r2SCAN run on Al3NPAs in Imm2, -1% uniaxial strain parallel to [010] finished: longest distance from N to its first shell of neighbours = 2.028 Å, mean transverse strain = 0.301 %